First-principles data

Pb<sub>3</sub>O<sub>4</sub> (P4<sub>2</sub>/mbc), +1% biaxial strain in the (100) plane; PBEsol (remark: doubtful); hole conductivity effective mass (directional harmonic mean): 1.062 m0